ZnNi$_{2}$Br$_{6}$ in P-31m
functional: DD-r2SCANH
computed bandgap: 3.92 eV

Zr6CuGa2 in P-62m
functional: MS1
computed bandgap: 0.00 eV